First-principles data

Compound & Case & Method & Remark & Net Pt growth per cycle (300 °C) [atoms/nm²] & Net Si growth per cycle (300 °C) [atoms/nm²] & Net Pt growth per cycle (400 °C) [atoms/nm²] & Net Si growth per cycle (400 °C) [atoms/nm²] \\
\hline
thermal ALD of PtSi on Si-terminated PtSi(011) (axes b < a < c) from Pt(PF3)4, then Si2H6 & doses: 10 Pa for 2 s then 100 Pa for 10 s, with 5 s purges & a mean-field microkinetic model on r2SCAN+rVV10//rev-vdW-DF2 (worse than guessing on published processes) & this model missed its lab check; growth from the precursor alone may be false; its growth probably isn't truly self-limited; saturation is unsure, as dense layers rebuild the surface; unlimited, CVD-like growth from an endless supply of gas & 0.23 & 0.23 & 5.1 & 5.1 \\